compound	case	functional	remark	Ar projectile depth at deepest penetration (from the topmost host atom, positive downward) [Å]	projectile–H distance of closest approach [Å]	projectile–Si distance of closest approach [Å]	largest recoil energy imparted to any one silicon atom of the target [eV]	largest recoil energy imparted to any one hydrogen atom of the target [eV]
H-Si(100)(2×1) with one Si-H bond on each dimer atom	one impact of a neutral 15 eV Ar atom, incident along the normal, aimed at a point 0.1 Å from the middle of the widest gap between the top atoms, on a line that passes 1.91 Å from Si 1.2 Å below the top and 0.15 Å from Si 2.5 Å below the top, slab at 0 K	r2SCAN molecular dynamics	one trajectory, not a mean	1.20	2.76	1.84	3.07	0.15